Calculated properties

PET-OMat-S+D3(BJ) (machine-learned potential) predicts that a neutral Sn<sub>i</sub> center in Sn<sub>3</sub>HfS<sub>8</sub> (space group Cm) (24-atom host supercell, chemical potentials taken from the elemental phases) has a defect formation energy of 0.1 eV.